With r2SCAN, we obtain for an O atom (bonded to 1 Ga and 2 Zn; to 1 In, 1 Ga and 1 Zn without the defect; 2.45 Å from the defect) at an O vacancy (charge 0; the missing O was bonded to 1 In and 2 Zn; nearest metals Zn at 1.9 Å, Zn at 2.0 Å, Ga at 2.7 Å, In at 2.7 Å and Zn at 3.5 Å) in a-InGaZnO (In:Ga:Zn = 1:1:2) (remark: not checked against measurements; a learned potential made the glass; with the core hole its sign may differ) an O 1s XPS binding energy shift (initial-state approximation) referenced to the mean of all O sites in the defect-free film of 0.18 eV and an O 1s binding energy shift in the initial-state approximation, relative to the same atom without the defect of 0.09 eV. With RPBE on rescaled r2SCAN geometries, we obtain for one argon atom introduced into the amorphous WSi2 structure (in one cell, at the most stable site, with nearby atoms W 2.51, Si 2.82, Si 2.87 Å away, without zero-point energy) (remark: not checked against measurements; a site's energy may be too low, if the glass itself settled; a cell of the glass isn't fully settled; a most stable site has a host atom moved to another place, and a lower one may have been missed; a learned potential made the glass) a solution energy at the most stable site per atom, from Ar gas of 5.44 eV. With r2SCAN, we obtain for Tc on Mg's site in MgO [Fm-3m] (net spin 2 μB at charge +3 and 3 μB at charge +2) (remark: one charge would lose its carrier to a band; such values missed their lab check) a ħΩ (charge +3, +3/+2 configuration coordinate) of 72 meV, an energy released on relaxing charge state +2 from the equilibrium geometry of charge state +3 to its own of 1.02 eV, a SHR in charge state +2, from the geometry of charge state +3 of 13, a ħΩ (charge +2, +3/+2 configuration coordinate) of 74 meV and a photoluminescence linewidth at 0 K for recombination of a conduction-band electron with the defect in charge state +3 of 0.69 eV. Calculations on a C–vacancy defect pair (C_Si–V_Si) in 4H-SiC (4H polytype, charge -2, Cs symmetry, local vibrational mode: the highest of 4 found about its light atoms, mostly of atoms other than the defect's C, in a phonon gap) with RPBE at r2SCAN's lattice (remark: its lab check passed, but had no case like this; the ground state's spin is unsure; further local modes may be missing) yield a harm. freq. of 711 1/cm. Calculations on tetragonal ZrO2 [P42/nmc] (tetragonal structure, in tension along [110], other stresses relaxed) with r2SCAN (remark: past the first instability in r2SCAN) yield a d(Zr–O) of the most stretched bond at tensile strain ε = 35% of 2.985 Å, a d(Zr–O) of the most stretched bond at tensile strain ε = 37.5% of 3.036 Å, a d(Zr–O) of the most stretched bond at tensile strain ε = 40% of 3.093 Å, a d(Zr–O) of the most stretched bond at tensile strain ε = 42.5% of 3.136 Å, a d(Zr–O) of the most stretched bond at tensile strain ε = 45% of 3.193 Å and a d(Zr–O) of the most stretched bond at tensile strain ε = 47.5% of 3.221 Å. Calculations on Ga-O bond breaking by H2O2(aq), without O-O scission, in Ga2O3 modeled as a GaCl2(H2O)-OGa(OH)2(H2O) cluster (3 further explicit waters, etchant at 1 mol/L, a path on which the metal first binds the new group) with PBE0-D3(BJ)/SMD//B3LYP-D4 (remark: this method missed its lab check; the metal has fewer neighbors than in many solids, so may react far more easily than its film; the metal may hold too few waters; ωB97M-V's barriers on metals are below measured ones; forms with a further bridge, which can be much lower, were left out) yield a largest free energy barrier at 25 °C measured from the reactants or any preceding minimum of 47.7 kJ/mol and a log₁₀(k_TST/s⁻¹) per bond (25 °C, [etchant] = 1 M) of 4.4. With PBEsol on r2SCAN+rVV10 geometries, we obtain for an orthorhombic (Pca2_1) Hf0.5Zr0.5O2(001) ferroelectric capacitor with V(111) electrodes at zero bias (8 cation planes thick, ordered alloy, bcc V strained to fit the film, abrupt single-domain model, polarization counted from cubic fluorite) (remark: the same calculation in r2SCAN+rVV10 missed its lab check; an electrode reconstructed; includes any change in the interface's bonding) a ΔφBn on switching P from pointing toward the electrode to pointing away from it of -0.20 eV. Calculations on interstitially incorporated Ag in amorphous La2O3 (charge +1, mean over cells) with r2SCAN (remark: a learned potential made the glass) yield a Bader net charge qB of Ag at the top of the migration barrier of 0.47 e, a total spin moment at the transition state (TS) of the hop of 0.0 Bohr magnetons and a distance from Ag to its nearest atom at the transition state of migration of 2.17 Å.